First-principles data

1. AlBN2 [P-4m2]: PET-OMat-S+D3(BJ) (machine-learned potential) volume 8.1 Å³/atom
2. 2H-SnS2 [P-3m1], -0.5% (0001) biaxial strain: DFT (LDA) volume 21.3 Å³/atom